Simulation summary

When hexagonal CaAuP (P-6m2) is calculated with r2SCAN, the net magnetic moment μ is 0.00 Bohr magnetons per atom.
We ran PBE on cubic Ni2AlGe (Fm-3m) and found that its net magnetic moment μ is 0.00 Bohr magnetons per atom.
When hexagonal ScAuAl (P-62m) is calculated with r2SCAN, the net magnetic moment μ is 0.00 Bohr magnetons per atom.
We ran PBE on orthorhombic ZnBeS2 (Pmc2_1) and found that its net magnetic moment μ is 0.00 Bohr magnetons per atom.
When orthorhombic TmAlF6 (Imma) is calculated with PBE (remark: 4f moments left out), the net magnetic moment μ is 0.00 Bohr magnetons per atom.
When rhombohedral Cs4CaNi3F12 (R-3m) is calculated with r²SCAN+U (remark: the magnetic order is undecided), the net magnetic moment μ is 0.30 Bohr magnetons per atom.
We ran r²SCAN+U on VP2O7 (Cc) and found that its net magnetic moment μ is 0.10 Bohr magnetons per atom.
We ran r2SCAN on hexagonal SrBi2O6 (P6_3/mcm) and found that its net magnetic moment μ is 0.00 Bohr magnetons per atom.
When tetragonal Si(CN2)2 (P-4n2) is calculated with r2SCAN, the net magnetic moment μ is 0.00 Bohr magnetons per atom.
When orthorhombic EuCr2B6 (Immm) is calculated with r2SCAN, the net magnetic moment μ is 0.00 Bohr magnetons per atom.
When tetragonal SrPrVO4 (I4mm) is calculated with r²SCAN+U (remark: 4f moments left out), the net magnetic moment μ is 0.00 Bohr magnetons per atom.
When orthorhombic Ba4Fe4O11 (Amm2) is calculated with r2SCAN, the net magnetic moment μ is 0.00 Bohr magnetons per atom.